Computed values

HSEsol gives a sheet of silicon disulfide (SiS2) a calculated bandgap energy of 2.69 eV.